Q: What does LDA give for the (110) surface of CuGaGe (space group F-43m) (4.1 Å film) (remark: doubtful: it includes the strain energy of another functional's geometry)?
A: The surface energy is 1.02 J/m².

Task: estimate the r2SCAN result for V3Mn2Fe (space group P4/mmm) (remark: doubtful).
Answer: net magnetic moment 0.19 μB per atom

Task: estimate the LDA+U result for a substitutional Co impurity at the Ag site in delafossite silver aluminium oxide (space group R-3m) (site fraction 1/7).
Answer: net spin moment of the cell 2 μB and largest spin moment on one atom 2.033 μB

Q: What does r2SCAN+rVV10 give for a (10-10) slab of Nb (columbium) (space group P6_3/mmc) (4.7 Å slab)?
A: The work function is 3.97 eV.
Experiment gives Nb (bcc, Im-3m) a work function of 3.99 eV (thermionic).